Calculated properties

We ran r2SCAN+rVV10 on a surface Hf atom (bonded to 4 O and 2 F, and to Br of the adsorbate; 1.1 Å below the adsorbate-free surface's top heavy atom) beside intact adsorbed HBr on fluorinated monoclinic HfO2(001), with 7.6 bridging F per nm² (coverage 0.95 per nm²) (remark: one of several forms of this termination; the surface is metastable, as it has a lower form; at best metastable, as a reacted form is lower) and found that its shortest Hf–O bond length is 1.94 Å, its maximum Hf–O bond length is 2.20 Å, its shortest Hf–F bond length is 2.10 Å, its maximum Hf–F bond length is 2.14 Å and its d(Hf–Br_ads) is 3.03 Å.